## Ga₂Au₅Ge₂ (space group C2/m, No. 12), Cd_{Ga}, sublattice concentration 1/6
DFT (r2SCAN) results
lattice parameter a: 13.07 Å
length of lattice vector b: 3.785 Å
unit-cell parameter c: 8.659 Å
mean distance between the dopant and its 10 nearest neighbours: 2.959 Å
relative change in volume per atom: 0.637 %

## V3Ru (space group Fm-3m), neutral V vacancy (next to 8 V), 32-atom cell
MS0 results
density of electronic states g(E) within roughly 0.4 eV on either side of the Fermi level: 0.719 states/eV per atom

## TlHF₂, (100) slab, thickness ≈ 9 Å, indices referred to the ordered cell, Br substituted for the outermost F
sX-LDA results
theoretical minimum vertical band gap: 3.018 eV

## AlV₄MgC₂ (space group P6̄m2, No. 187), Pb_{Al}, sublattice concentration 1/4
hybrid DFT (HSE06) results
substitution energy: 1.66 eV